At the HSE06 on r2SCAN geometries (VASP) level, Ti substituting for Si at an intrinsic stacking fault (ISF) on (111) in SiC [F-43m, #216] (charge state 0) (remark: not checked against measurements) shows an E_seg at the site nearest the fault plane, negative for binding of -0.097 eV and a segregation energy at the lowest-energy site near the fault (negative = bound) of -0.093 eV.
At the HSE06 on r2SCAN geometries (VASP) level, interstitial Cu at the antiphase boundary on (110) in GaAs [F-43m] (after sliding sideways from the ideal structure, charge +1) (remark: not checked against measurements) shows a ΔE_seg, most favourable site in the fault, negative values favouring segregation of -0.045 eV.
At the RPBE on r2SCAN geometries level, substitutional Ni on the Ru site at the maximum of the generalized stacking fault energy (GSFE) curve for 1/3[1-100] slip on the (0001) plane in Ru [P63/mmc, #194] (remark: not checked against measurements; the reference site may not be converged) shows an E_seg at the site nearest the fault plane, negative for binding of -0.325 eV.
At the PBEsol on r2SCAN geometries level, Pd_Cu at the ESF on the (111) plane in Cu [Fm-3m, #225] (remark: not checked against measurements) shows an E_seg at the site nearest the fault plane, negative for binding of 0.011 eV and a segregation energy at the lowest-energy site near the fault (negative = bound) of 0.005 eV.
At the PBEsol on rescaled r2SCAN geometries (VASP) level, Al substituting for Si at an intrinsic stacking fault (ISF) on (111) in Si [Fd-3m, #227] (charge state -1) (remark: not checked against measurements) shows an E_seg at the site nearest the fault plane, negative for binding of -0.050 eV.
At the PBEsol on rescaled r2SCAN geometries (VASP) level, Ga substituting for Ge at the (111) coherent twin boundary in Ge [Fd-3m, #227] (charge state -1) (remark: not checked against measurements) shows an E_seg at the site nearest the fault plane, negative for binding of 0.017 eV and a segregation energy at the lowest-energy site near the fault (negative = bound) of 0.000 eV.
At the RPBE on r2SCAN geometries level, Fe on Al's site at the coherent twin boundary on (111) in Al [Fm-3m] (remark: not checked against measurements; the reference site may not be converged) shows an E_seg at the site nearest the fault plane, negative for binding of 0.028 eV and a segregation energy at the lowest-energy site near the fault (negative = bound) of -0.004 eV.